Calculated properties

Compound  Space group  System  Method  Remark  Result
a-InGaZnO4 at a low density of 4.75 g/cm³  -  O vacancy (charge +1; the missing O was bonded to 1 In and 2 Ga; nearest metals In at 1.8 Å, Ga at 1.8 Å, Ga at 2.8 Å, Ga at 3.2 Å and Zn at 3.6 Å)  HSE06 on r2SCAN geometries  not checked against measurements; a learned potential made the glass; this form is never the stable one in HSE06  standard deviation of the whole ESR pattern from In, Ga and H hyperfine splittings 161.8 mT; standard deviation of the whole ESR pattern from In, Ga and H hyperfine splittings (without the nucleus that adds most) 54.7 mT; participation ratio of the spin (as a share of a cell of about 170 atoms) 0.045
Si dangling bond back-bonded to three C atoms near the interface of SiO2 on the polar faces of 4H-SiC (model 3)  -  0.6 Å into the 4H-SiC from interface 1, the Si face, (0001), of 4H-SiC against SiO2, total charge 0, reaction: Si• + H2 → Si-H + H  HSE06 + transition-state theory with a kT/h prefactor  one path at one site in one model; the released atom ends up bonded, not free; the reactants have a lower arrangement; this method missed its lab check  log10 of the zero-point-corrected forward rate per second (at 125 °C) 8.7; log10 of the zero-point-corrected forward rate per second (at 400 °C) 10.6
elemental rhodium (Rh)  Fm-3m  B_i  r²SCAN  not checked against measurements  formation energy relative to that of B's most stable site 0.00 eV
amorphous In-Ga oxide (In:Ga = 2:1)  -  Ga atom (neighbours O at 1.82, 1.84, 1.84 and 1.88 Å; nearest metal In at 3.05 Å; 4.82 Å from the defect) at an O vacancy (charge +1; the missing O was bonded to 2 In and 2 Ga; nearest metals Ga at 1.8 Å, Ga at 1.9 Å, In at 2.6 Å, In at 2.9 Å and Ga at 3.4 Å)  LAK on r2SCAN geometries  not checked against measurements; a learned potential made the glass; the isotropic part lacks core polarization; this form is never the stable one in HSE06  isotropic ⁶⁹Ga hyperfine coupling 82.0 MHz; principal ⁶⁹Ga hyperfine value (smallest in size) 78.0 MHz; principal ⁶⁹Ga hyperfine value (middle in size) 78.4 MHz; principal ⁶⁹Ga hyperfine value (largest in size) 89.7 MHz
adsorbed Si(CH3)2(N(C(CH3)(NCH3))(CH3)) on the Ru(0001) surface  -  -  optB88-vdW//rev-vdW-DF2  the same calculation in rev-vdW-DF2 missed its lab check  formation energy (against CH4(g), NH3(g), SiH4(g) and H2(g)) 1.66 eV
monoclinic HfO2  P21/c  Cr on Hf's site, charge -2, spin 2, about C1 symmetry, nucleus: Cr with 4 O at 1.98 to 2.13 Å, part of the defect and with the most spin  HSE06  transition-metal guests' couplings missed their lab check; the orbital term is left out, and may be large  isotropic ⁵³Cr hyperfine coupling a 17.9 MHz; axial ⁵³Cr hyperfine coupling b (A∥ = a + 2b) -5.28 MHz
the gas-phase dissociation Si(NMe2)2(OEt) → Si(NMe2)(OEt) + NMe2  -  -  B2GP-PLYP-D3(BJ)//ωB97X-D3(BJ)  not checked against measurements  bond dissociation energy at 0 K 1.89 eV
near-interface trivalent silicon (two Si back bonds, one O back bond), SiO2 on Si(001)  -  1.2 Å into the Si from interface 1, total charge 0, reaction: Si• + H2S → Si-SH + H  HSE06  one path at one site in one model; the bonds that change differ from those named; the released atom ends up bonded, not free; not checked against measurements  energy of the transition state relative to the neutral dangling bond alone and H2S in the gas 0.57 eV; energy of the final state relative to the neutral dangling bond alone and H2S in the gas -0.44 eV